First-principles data

Compound	Symmetry	Case	Method	Remark	Effective mass of electrons [m0]
trigonal Ga4Al2As3P3	P3m1	-	WC	-	0.10
triclinic C10H12O8	P-1	P = 6 GPa	rVV10	-	3.51
trigonal YTaN2O	P3221	-	HLE17	-	0.54
tetragonal Sr2Sc2O5 (strontium scandium oxide)	P4/mmm	-1% axial strain in the [100] direction	mBJ	-	0.88
triclinic C8H10N2O6	P1	-	r²SCAN+D3(BJ)	-	4.94
monoclinic C12F8N4S2	C2/m	-	HSE06+D3(BJ)	doubtful	2.28
tetragonal AlGaSSe2	P43	-	r²SCAN	-	0.30
monoclinic MgCdZn4Te6 (magnesium cadmium zinc telluride)	Cm	-	r²SCAN	-	0.13